Computed values

Calculations on one Ar atom in amorphous phase of Ta2O5 (TS geometry at one supercell's bottleneck, ringed by 5 Ta and 5 O atoms and centred 1.99 Å from the nearest atom of the empty host, with a closest Ar–O contact of 2.47 Å) with r²SCAN+rVV10 (remark: a learned potential made the glass; bonds of the glass change) yield an Ar Bader charge of -0.03 e, a largest shift in position of a host atom of 0.61 Å and a glass strain energy of 1.62 eV.